Calculated properties

compound; symmetry; system; functional; out-of-plane strain ε⊥ for the (001) orientation [%]
tetragonal zirconium germanate; I4_1/amd; (001) in-plane biaxial strain of -0.5%; r2SCAN meta-GGA; 0.342